Calculated properties

## amorphous InGaZnO4 of low density (5.24 g/cm³), Ga atom (bonded to 3 O and 1 H; to 4 O without the defect; 1.58 Å from the defect) at an O vacancy holding one H (charge +1; as H on metal; the missing O was bonded to 1 Ga and 2 Zn; nearest metals Ga at 1.6 Å, Zn at 2.0 Å, Zn at 2.1 Å, Zn at 3.4 Å and Ga at 3.6 Å)
LAK on r²SCAN geometries results
remark: such values missed their lab check; a learned potential made the glass
⁷¹Ga C_Q: 21.9 MHz